Computed values

Q: What does HSE06 hybrid DFT give for N migration by the interstitial mechanism in AlAs (zinc-blende, charge 0, unpaired electrons: 1)?
A: The ΔEm for three-dimensional migration is 1.81 eV.

Task: estimate the HSE06 hybrid DFT result for Vac_Ga-mediated In_Ga diffusion in GaN (-3 charge state) (remark: this method missed its lab check).
Answer: E_mig (within the (0 0 1) plane) 2.20 eV

Q: What does CCSD(T) embedded in RPA+ give for Zn migration by the interstitial mechanism in MoS2 (bulk 2H, charge +2) (remark: The program warned of gap_may_close; this method missed its lab check)?
A: The E_mig (within the (0 0 1) plane) is 0.52 eV.

Task: estimate the CCSD(T) embedded in RPA+ result for Zn migration by the interstitial mechanism in GeO2 (α-quartz, charge +2) (remark: this method missed its lab check).
Answer: activation energy for migration along [0 0 1] 0.22 eV

Task: estimate the RPA+ on r2SCAN's orbitals result for interstitial germanium (Ge_i) diffusion in SiC (4H, neutral) (remark: this method missed its lab check).
Answer: E_mig (within the (0 0 1) plane) 1.80 eV

Q: What does RPA+ on r2SCAN's orbitals give for interstitial aluminum (Al_i) diffusion in BN (hexagonal, +1 charge state) (remark: this method missed its lab check)?
A: The E_mig (within the (0 0 1) plane) is 0.10 eV.

Q: What does r2SCAN meta-GGA give for Vac_Y-mediated Zn_Y diffusion in cubic Y2O3 (Ia-3) (bixbyite, -4 charge state) (remark: The guest and the vacancy have formal charges of one sign, so they may repel, and be kept together only by the definition)?
A: The ΔEm for 3D migration is 2.35 eV.

Task: estimate the HSE06 hybrid DFT result for interstitial carbon (C_i) diffusion in In2O3 (bixbyite, +4 charge state) (remark: this method missed its lab check).
Answer: ΔEm for three-dimensional migration 1.81 eV

Task: estimate the RPA+ on HSE06's orbitals result for interstitial beryllium (Be_i) diffusion in C (diamond-cubic, +2 charge state).
Answer: ΔEm for three-dimensional migration 1.40 eV

Q: What does CCSD(T) embedded in RPA+ give for interstitial tantalum (Ta_i) diffusion in InP (+4 charge state, unpaired electrons: 1)?
A: The ΔEm for three-dimensional migration is 1.97 eV.

Task: estimate the r2SCAN meta-GGA result for interstitial indium (In_i) diffusion in AlN (+3 charge state) (remark: r2SCAN's barrier changed by +0.38 eV from the smaller supercell to the larger, so it may not be converged in the cell's size; In r2SCAN a form with the displaced host atom further from the guest, or the host further rearranged, lies up to 0.3 eV below the lowest compact form).
Answer: E_mig within the (0 0 1) plane 1.89 eV and upper bound to the energy barrier for migration in three dimensions 2.12 eV

Task: estimate the r2SCAN meta-GGA result for interstitial tungsten (W_i) diffusion in tetragonal HfSiO4 (I4_1/amd) (zircon-type, +6 charge state).
Answer: migration barrier Em in the [0 0 1] direction 1.37 eV and upper bound to the energy barrier for migration in three dimensions 2.03 eV

Q: What does r2SCAN on a learned potential's paths give for V migration by the vacancy mechanism in V3Co (Pm-3n) (path: the easiest)?
A: The diffusion barrier is 0.22 eV.

Q: What does HSE06 hybrid DFT give for interstitial boron (B_i) diffusion in hexagonal WSe2 (P6_3/mmc) (bulk 2H, -1 charge state)?
A: The E_mig within the (0 0 1) plane is 1.77 eV.

Q: What does r2SCAN on a learned potential's paths give for interstitial aluminum (Al_i) diffusion in o-MAX TiMo2AlC2 (path: the easiest)?
A: The diffusion barrier is 0.19 eV.

Q: What does HSE06 on a learned potential's paths give for oxygen vacancy diffusion in triclinic ordered Hf0.25Zr0.75O2 (P1) (ion charge: -2, path: the easiest)?
A: The diffusion barrier is 0.59 eV.

Q: What does r2SCAN meta-GGA give for interstitial hydrogen (H_i) diffusion in InGaZnO4 (ordered crystalline, +1 charge state) (remark: this method missed its lab check)?
A: The activation energy for migration along [0 1 0] is 0.38 eV.

Task: estimate the r2SCAN meta-GGA result for fluorine vacancy diffusion in KF (rock-salt, +1 charge state).
Answer: migration barrier for a nearest-neighbor hop of 3.76 Å 0.66 eV

Q: What does r2SCAN meta-GGA give for interstitial ruthenium (Ru_i) diffusion in monoclinic Al2O3 (C2/m) (θ-phase, +1 charge state, unpaired electrons: 1)?
A: The migration barrier Em in the [0 1 0] direction is 0.50 eV, the (2 0 -1) in-plane migration barrier (upper bound) is 2.43 eV and the upper bound to the energy barrier for migration in three dimensions is 2.64 eV.

Q: What does r2SCAN meta-GGA give for Vac_O-mediated S_O diffusion in tetragonal ZrSiO4 (I4_1/amd) (zircon-type, +2 charge state)?
A: The ΔEm for 3D migration is 2.49 eV.

Q: What does r2SCAN on a learned potential's paths give for selenium vacancy diffusion in rock-salt ScSe (Fm-3m) (path: the easiest)?
A: The diffusion barrier is 1.39 eV.

Task: estimate the HSE06 hybrid DFT result for Vac_Zn-mediated Ga_Zn diffusion in ZnTe (-1 charge state).
Answer: ΔEm for 3D migration 1.68 eV and maximum E_saddle among steps that move the dopant 1.68 eV

Q: What does r2SCAN on a learned potential's paths give for strontium vacancy diffusion in cubic SrTiO3 (Pm-3m) (ion charge: 2, path: the easiest)?
A: The diffusion barrier is 3.97 eV.

Task: estimate the CCSD(T) embedded in RPA+ result for interstitial fluorine (F_i) diffusion in BeO (wurtzite, +1 charge state) (remark: At the highest saddle the closed shell isn't the lowest electronic state; A doubles amplitude reaches 0.20, so one determinant may be a poor start; this method missed its lab check).
Answer: ΔEm for three-dimensional migration 2.68 eV

Task: estimate the HSE06 hybrid DFT result for chlorine vacancy diffusion in NaCl (+1 charge state).
Answer: migration barrier for a nearest-neighbor hop of 3.97 Å 0.76 eV

Q: What does r2SCAN meta-GGA give for interstitial vanadium diffusion in tetragonal TiO2 (I4_1/amd) (anatase, +5 charge state)?
A: The ΔEm for 3D migration is 1.65 eV.

Q: What does RPA+ on HSE06's orbitals give for interstitial hydrogen (H_i) diffusion in ZrO2 (tetragonal, -1 charge state) (remark: this method missed its lab check)?
A: The ΔEm for three-dimensional migration is 1.14 eV.

Task: estimate the RPA+ on HSE06's orbitals result for interstitial nickel (Ni_i) diffusion in La2O3 (hexagonal, neutral) (remark: this method missed its lab check).
Answer: E_mig (within the (0 0 1) plane) 0.62 eV

Task: estimate the HSE06 hybrid DFT result for lithium vacancy diffusion in LiH (rock-salt, -1 charge state).
Answer: migration barrier for a nearest-neighbor hop of 2.83 Å 0.53 eV

Q: What does HSE06 hybrid DFT give for Al migration by the vacancy mechanism in LaAlO3 (rhombohedral, charge -3) (remark: In 80 sites r2SCAN's value is 7.30 eV, so it may not be converged with the cell's size; r2SCAN's value in the smaller cell, where this and the later corrections are taken, differs from the larger cell's by 0.25 eV; not checked against measurements)?
A: The migration barrier for a nearest-neighbor hop of 3.79 Å is 7.29 eV.

Task: estimate the HSE06 hybrid DFT result for interstitial copper (Cu_i) diffusion in cubic CaF2 (Fm-3m) (fluorite-type, +1 charge state).
Answer: ΔEm for 3D migration 1.51 eV

Q: What does r2SCAN meta-GGA give for interstitial carbon (C_i) diffusion in monoclinic HfO2 (P2_1/c) (monoclinic, +4 charge state)?
A: The migration barrier Em in the [0 0 1] direction is 0.69 eV, the (1 0 0) in-plane migration barrier (upper bound) is 1.38 eV and the upper bound to the energy barrier for migration in three dimensions is 3.23 eV.